Simulation summary

We ran TASK on C on O's site near the interface of amorphous SiO2 on amorphous InGaZnO4 (model 2) (2.0 Å into the amorphous InGaZnO4 from interface 1) (remark: one site in one model; shallow levels aren't counted; includes a wider rearrangement of the stack) and found that its stable defect charge at EF − EV = 0, with EV that of a-InGaZnO4 is 4 e and its q(EF = E_CBM), a-InGaZnO4 is 0.00 e.